DFT results

## cobalt metaborate (CoB2O4) (I-42d)
r2SCAN+U results
calculated lowest direct bandgap: 3.66 eV

## AlFeLa2O6 (P2_1/c)
r2SCAN+U results
maximum local moment m_max: 3.92 Bohr magnetons
magnetic polarization J: 0.00 T
magnetic energy difference ΔE = E_other − E_FM (lowest-energy other order): -177 meV per magnetic atom

## ZrTiTe4 (P2/m)
r²SCAN results
density ρ: 5.86 g/cc
energy relative to the most stable decomposition products: 15 meV per atom
energy of cohesion: 4.17 eV per atom
density of states at the Fermi level: 0.29 per eV per atom

## TiMn2O6 (P1)
r2SCAN+rVV10 results
magnetic moment: 0.00 μB/atom